{"compound": "cubic BP", "system": "(111)-plane biaxial strain: -4.5%", "method": "PET-MAD-S 1.6 (machine-learned potential)", "strain-induced change in total energy [meV/atom]": 73.73, "average in-plane stress (tensile positive) [GPa]": -24.39}
{"compound": "HfNb2N3", "space_group": "I4/mmm, No. 139", "method": "LDA", "remark": "doubtful", "density of states within about 0.2 eV of the Fermi energy [states/eV per atom]": 0.392}
{"compound": "rock-salt SrS", "space_group": "Fm-3m", "method": "PBE", "calculated energy band gap [eV]": 2.44, "observed": "band gap = 4.1 eV (298 K)"}
{"compound": "ZnSiN2", "space_group": "R3m", "method": "vdW-DF", "average volume per atom [Å³ per atom]": 11.2}
{"compound": "AgCuAl2", "space_group": "R3m, No. 160", "method": "PBEsol", "Debye temperature ΘD from the average sound velocity [K]": 352.0}
{"compound": "zinc-blende ZnSe", "space_group": "F-43m", "system": "+1.5% biaxial strain in the (001) plane", "method": "PET-MAD-S 1.6 (machine-learned potential)", "strain-induced change in total energy [meV/atom]": 2.643, "average in-plane stress (tensile positive) [GPa]": 1.191}
{"compound": "WTiN", "space_group": "Pmn2_1, No. 31", "method": "PBEsol", "bulk resistivity at room temperature [μΩ·cm]": 21.6}
{"compound": "epsilon-TiH2", "space_group": "I4/mmm, No. 139", "method": "r²SCAN", "resistivity–mean free path product in the basal plane [10⁻¹⁶ Ω m²]": 16.82, "out-of-plane (c-axis) ρλ product [10⁻¹⁶ Ω m²]": 14.79}
{"compound": "ZrMoC2", "space_group": "P-6m2, No. 187", "method": "PW91", "density of states within about 0.2 eV of the Fermi energy [states/eV per atom]": 0.190, "mean carrier speed at the Fermi energy [10⁵ m/s]": 4.191}
{"compound": "TaMoC2", "space_group": "P-6m2, No. 187", "method": "r²SCAN", "ΔHf [eV per atom]": -0.26}
{"compound": "ZrTa2C3", "space_group": "I4/mmm", "method": "r²SCAN", "density of states within about 0.2 eV of the Fermi energy [states/eV per atom]": 0.287, "Drude plasma energy ħω_p averaged over directions [eV]": 6.827, "free-carrier plasma energy in the ab plane [eV]": 6.719, "intraband plasma frequency ωp (E ∥ c) [eV]": 7.037, "directionally averaged resistivity–mean free path product [10⁻¹⁶ Ω m²]": 9.157, "resistivity–mean free path product in the basal plane [10⁻¹⁶ Ω m²]": 9.380}
{"compound": "SrCuP", "space_group": "P6_3/mmc, No. 194", "method": "PET-OMAD-S (machine-learned potential)", "GH [GPa]": 48.19, "Hill-averaged Young's modulus [GPa]": 116.8, "elastic stiffness c11 [GPa]": 157.7, "elastic stiffness c12 [GPa]": 36.05, "elastic stiffness c13 [GPa]": 34.91, "elastic stiffness c33 [GPa]": 96.38}